Calculations on ScSnSe$_3$ (P-31m) with r²SCAN+rVV10, without spin-orbit coupling, averaged at 300 K, over all directions yield a ⟨m$_h$*⟩ of 1.00 m0.
Calculations on Y$_5$Si$_3$O$_{12}$N (P2$_1$/m) with r²SCAN, averaged at 300 K, over all directions yield a ⟨m$_h$*⟩ of 10.42 m0.
Calculations on NH$_4$AlGeO$_4$ (Pna2$_1$) with r²SCAN, averaged at 300 K, over all directions yield a ⟨m$_h$*⟩ of 7.25 m0.
With r²SCAN, averaged at 300 K, over all directions, we obtain for Li$_5$SbO$_5$ (C2/m) a ⟨m$_h$*⟩ of 4.20 m0.
With r²SCAN, without spin-orbit coupling, averaged at 300 K, we obtain for Li$_2$HgSiO$_4$ (I-42m) a ⟨m$_h$*⟩ of 1.57 m0.
Calculations on HgCd$_3$As$_2$Br$_2$ (P2/m) with r²SCAN+rVV10, averaged at 300 K yield a ⟨m$_h$*⟩ of 0.43 m0.
Calculations on Pd2HfS6 (P-3m1) with r²SCAN+rVV10, without spin-orbit coupling, averaged at 300 K, over all directions yield a ⟨m$_h$*⟩ of 1.30 m0.
Calculations on BaAu$_2$GeS$_4$ (I222) with r²SCAN, averaged at 300 K, over all directions yield a ⟨m$_h$*⟩ of 0.58 m0.
With r²SCAN+rVV10, averaged at 300 K, we obtain for B2 AgCl a ⟨m$_h$*⟩ of 1.35 m0.
Calculations on TmTh2Pt2AgSn3 (P3m1) with r²SCAN, without spin-orbit coupling, averaged at 300 K, over all directions yield a ⟨m$_h$*⟩ of 0.39 m0.
Calculations on K2SnSi3O9·H2O (P21/c) with r²SCAN, averaged at 300 K, over all directions yield a ⟨m$_h$*⟩ of 8.03 m0.
With r²SCAN, averaged at 300 K, over all directions, we obtain for ScAlO$_3$ (P6$_3$/mmc) a ⟨m$_h$*⟩ of 1.21 m0.